Calculated properties

4H-silicon carbide, Si-site Zn, polytype 4H, site Si(h), charge state 0, 2 unpaired e⁻
functional: PBEsol (partly with r2SCAN force constants) + T-matrix
remark: not checked against measurements; leaves out scattering by the defect's spin or reorientation; rough, as its electronic state depends on the k-points; sensitive to a small gap between the defect's levels
first (lowest) phonon-scattering resonance frequency, from phase shifts, whether sharp or broad: 4.6 THz

perovskite SrZrO3 with 2 N for O and 1 O vacancy in 8 formula units, lowest arrangement found, stress-free, space group P1, pseudocubic axes a ≤ b ≤ c, single domain at 0 K and fixed strain
functional: r2SCAN+rVV10 with PBEsol's Born charges and ε∞
remark: this method missed its lab check; the cell is polar, so this may be a frozen ferroelectric's response
lowest principal static dielectric constant: 27.9
middle principal value of the diagonalised static permittivity tensor: 31.7
largest principal zero-frequency dielectric constant: 39.0

single Ni adatom on unpassivated W-terminated WC(0001)
functional: transition-state theory on r2SCAN+rVV10
remark: this method missed its lab check on barriers
site-to-site jump frequency per path along the easiest direction at 25 °C: 1.7e+06 s⁻¹
site-to-site jump frequency per path along the easiest direction at 100 °C: 3.1e+07 s⁻¹
site-to-site jump frequency per path along the easiest direction at 250 °C: 8.9e+08 s⁻¹
site-to-site jump frequency per path along the easiest direction at 400 °C: 5.7e+09 s⁻¹

clean GaN(10-10) surface, C atom (bonded to H and 2 C; C-C 1.39 Å) of intact adsorbed pyridine, coverage = 1.01/nm2
functional: r2SCAN ΔSCF on r2SCAN+rVV10 geometries
remark: not checked against measurements
initial-state part of the C 1s shift (relative to C bonded to H and 2 C in gaseous pyridine, 1.39 and 1.39 Å from its heavy neighbours): 1.73 eV

MgZnO2 (Pmc21) with 6.25% of the O sites occupied by H (2.6×10²¹ cm⁻³), ordered alloy, periodic array of neutral dopants, site beside 2 Mg and 2 Zn, at the undoped r2SCAN lattice, site symmetry m, no spin-orbit coupling
functional: HSE06 on r2SCAN geometries
remark: this method missed its lab check; another form is close in energy, and other methods may prefer it
theoretical doping-induced band gap change between the host-like band edges: 0.312 eV

amorphous indium-zinc oxide (1:3 In:Zn), Zn atom (bonded to 4 O; 3.98 Å from the defect) at interstitial H (charge -1; as H on metal; nearest metals Zn at 1.7 Å, Zn at 1.8 Å, Zn at 2.4 Å, Zn at 3.0 Å and Zn at 3.3 Å)
functional: DFT (r2SCAN)
remark: not checked against measurements; a learned potential made the glass; it may ionize in a larger cell; usually not the lowest form at this charge; without the cell's charged background, about 0.2 eV higher per unit of positive charge; with the core hole its sign may differ
Zn 1s XPS binding energy shift (initial-state approximation) referenced to the mean of all Zn sites in the defect-free film: -0.18 eV
ΔEB(Zn 1s, initial state) with respect to the same site in the defect-free cell: -0.21 eV

a free-standing (001) film of 2 cation layers cut from monoclinic (P21/c) Hf0.5Zr0.5O2, Hf and Zr in alternate planes, with 2 H2O taken up on each face per 27 Å² cell
functional: PBEsol on r2SCAN+rVV10 geometries
remark: not checked against measurements; sensitive to the arrangement of H
size of the vacuum-level shift from one face to the other: 0.12 eV

diamond-cubic Ge (space group Fd-3m), Al on Ge's site next to S on Ge's site, at the measured lattice, charge 0, spin 1/2, about C3v symmetry, nucleus: Ge with 4 Ge at 2.45 to 2.46 Å, 2.45 Å from the atom with the most spin, mean of 6 alike
functional: r2SCAN on HSE06 geometries
remark: the cell is far too small for this state; sensitive to the k-mesh
spin-up minus spin-down electron count in the atom's Voronoi cell: 0.013 electrons